First-principles data

With ωB97M-V/C-PCM//B3LYP-D4, we obtain for the aqueous cleavage of the Si-N bond of Si(SiH3)(NH2)2-NHSiH3 (a cluster model of silicon-rich nitride) by water (helped by H3PO4) (3 further explicit waters, etchant at 1 mol/L, associative path) (remark: this method missed its lab check; probably overstates the barrier, as another protonated group would leave first; ωB97M-V's Si-N barriers are far below those from measured etch rates) a ΔG‡ at 25 °C (maximum rise in G from the reactants or any prior on- or off-path minimum) of 63.7 kJ/mol and a log10 of the Eyring rate constant per bond (s⁻¹) at 25 °C and 1 M etchant of 1.6.
Calculations on the gas-phase dissociative ionization e⁻ + AlMe(vinyl) → Al(vinyl)⁺ + CH3 + 2 e⁻ with CCSD(T)//ωB97X-D3(BJ) (remark: not checked against measurements) yield a reaction threshold energy from thermochemistry at 0 K of 9.73 eV.
With PBE0-D3(BJ)//ωB97X-D3(BJ), we obtain for the SiH3⁻ + ScCl2 fragmentation channel in DEA to gaseous Sc(SiH3)Cl2 (remark: not checked against measurements) a reaction threshold energy from thermochemistry at 0 K of 1.11 eV.
With rev-vdW-DF2, we obtain for adsorbed cyclo-CH(O)CHCHCHCH on the (111) surface of copper an adsorbate net charge from Bader charge analysis of -0.70 e, a Δφ on adsorption at 0.9 nm² per adsorbate of -0.84 eV and a highest harmonic wavenumber of the adsorbate of 3112 cm-1.